DFT results

According to r²SCAN+rVV10 shifted to the HSE06 gap, Ag2HgSiTe2Se2 (space group Fmm2) has a RI at 589 nm (along a) of 3.03, a refractive index for 589 nm light polarised parallel to the b-axis of 3.68 and an index of refraction along c at a wavelength of 589 nm of 3.32.
At the r²SCAN+U shifted to the HSE06 gap level, CoMn2O4 (space group P41) shows an index of refraction at 589 nm for light polarized perpendicular to the c-axis of 3.22 and an index of refraction along c at a wavelength of 589 nm of 3.24.